Q: What does PBEsol give for GaGd3O (Pm-3m) (remark: not the ground state)?
A: The mean atomic volume is 20.7 Å3/atom.